Simulation summary

compound & case & method & remark & ¹¹⁵In quadrupolar coupling constant C_Q [MHz] & quadrupolar asymmetry parameter η$_{Q}$ \\
\hline
InGaZnO$_{4}$ (amorphous, low density, 4.75 g/cm³) & In atom (neighbours O at 2.03, 2.08, 2.10, 2.27 and 2.34 Å; nearest metal Zn at 2.93 Å; 2.61 Å from the defect) at interstitial H (charge +1; as a hydroxyl; nearest metals In at 2.6 Å, In at 2.6 Å, In at 3.0 Å, Ga at 3.0 Å and Zn at 3.3 Å) & HSE06 on r2SCAN geometries & such values missed their lab check, which had only other elements; a learned potential made the glass & -386 & 0.78 \\